DFT results

[PET-OMat-S (machine-learned potential)] AgCu3Al2 (P3m1) (remark: without LO-TO splitting): highest-frequency Γ mode without LO–TO splitting = 303 cm⁻¹
[r2SCAN] Ti2Ni (I4/mmm) (remark: without LO-TO splitting): highest-frequency Γ mode without LO–TO splitting = 326 cm⁻¹
[PBEsol] CaZnSn (P4/nmm) (remark: without LO-TO splitting): highest-frequency Γ mode without LO–TO splitting = 192 cm⁻¹
[r2SCAN] NaLiSn2Br6 (R3) (remark: without LO-TO splitting): highest-frequency Γ mode without LO–TO splitting = 216 cm⁻¹
[PET-OMat-S (machine-learned potential)] Ba2IrZnO6 (Fm-3m), -2% (001) biaxial strain (remark: not the ground state; without LO-TO splitting): highest-frequency Γ mode without LO–TO splitting = 722 cm⁻¹
[r2SCAN] CdSiBi2 (I-42d), +1% axial strain in the [100] direction (remark: without LO-TO splitting): highest-frequency Γ mode without LO–TO splitting = 296 cm⁻¹
[PET-OMAD-S (machine-learned potential)] ScAu2Sb (P4/mmm) (remark: without LO-TO splitting): highest-frequency Γ mode without LO–TO splitting = 223 cm⁻¹
[HISS] BaZnAg3 (I4mm) (remark: without LO-TO splitting): highest-frequency Γ mode without LO–TO splitting = 148 cm⁻¹
[r2SCAN] MgCu2SiTe3Se (Cm) (remark: without LO-TO splitting): highest-frequency Γ mode without LO–TO splitting = 368 cm⁻¹
[MACE-MPA-0 (machine-learned potential)] Sr3GeO (Imma), at the lattice parameters of Ba3GeO (remark: without LO-TO splitting): highest-frequency Γ mode without LO–TO splitting = 191 cm⁻¹
[r2SCAN] barium aluminum tantalate (Ba2AlTaO6) (Fm-3m) (remark: without LO-TO splitting): highest-frequency Γ mode without LO–TO splitting = 782 cm⁻¹
[r2SCAN] In5PAs2Sb2 (Imm2), under +2.4% shear between [100] and [001] (remark: without LO-TO splitting): highest-frequency Γ mode without LO–TO splitting = 307 cm⁻¹
[r²SCAN+D3(BJ)] 2H-TaSe2 (P63/mmc) (remark: without LO-TO splitting): highest-frequency Γ mode without LO–TO splitting = 267 cm⁻¹
[MACE-MPA-0 (machine-learned potential)] Pd2CuSn (I4/mmm) (remark: without LO-TO splitting): highest-frequency Γ mode without LO–TO splitting = 174 cm⁻¹
[PET-OMAD-S+D3(BJ) (machine-learned potential)] IBr3 (P-1) (remark: without LO-TO splitting): highest-frequency Γ mode without LO–TO splitting = 222 cm⁻¹
[PBEsol] TiTa5 (C2/m) (remark: without LO-TO splitting): highest-frequency Γ mode without LO–TO splitting = 187 cm⁻¹
[PET-OMAD-S+D3(BJ) (machine-learned potential)] W2SnS3Se3 (Cm) (remark: without LO-TO splitting): highest-frequency Γ mode without LO–TO splitting = 365 cm⁻¹
[r2SCAN] α-tin monosulfide (Pnma), at 1.5 GPa (remark: without LO-TO splitting): highest-frequency Γ mode without LO–TO splitting = 295 cm⁻¹
[PET-OMAD-S (machine-learned potential)] VAu (P21/m) (remark: without LO-TO splitting): highest-frequency Γ mode without LO–TO splitting = 281 cm⁻¹
[CHGNet 0.3.0 (machine-learned potential)] Sr2Bi2O7 (Imma), -1.6% axial strain in the [001] direction (remark: without LO-TO splitting): highest-frequency Γ mode without LO–TO splitting = 576 cm⁻¹
[r2SCAN] Rb2KZrOF5 (I4mm) (remark: without LO-TO splitting): highest-frequency Γ mode without LO–TO splitting = 770 cm⁻¹
[r2SCAN] Hf3Sc2Zn (P4/mmm) (remark: without LO-TO splitting): highest-frequency Γ mode without LO–TO splitting = 186 cm⁻¹
[PBEsol] RbHgScF6 (P312), +1.2% axial strain in the [11-20] direction (remark: without LO-TO splitting): highest-frequency Γ mode without LO–TO splitting = 469 cm⁻¹
[r2SCAN] LiRhF4 (Cmmm) (remark: without LO-TO splitting): highest-frequency Γ mode without LO–TO splitting = 571 cm⁻¹